Simulation summary

Task: estimate the DFT-PBE result for the (112̄0) facet of rhombohedral Al₂CS (No. 160) (slab thickness = 10.2 Å).
Answer: DOS within ~0.2 eV of EF 0.242 states/eV per atom